aqueous-phase [Ba(H3SiO4)(H2O)7]+ (dodecahedral, singlet, ligand bound by 1 OH, protonated at O ×2 and coordinated O; ligand, in any protonation state: silicate) was studied in B3LYP-D4/C-PCM with no outer waters, where its bond length from Ba to the ligand's OH equals 2.882 Å, its shortest Ba–OH2 bond length equals 2.793 Å and its longest Ba–O(aqua) distance equals 2.873 Å.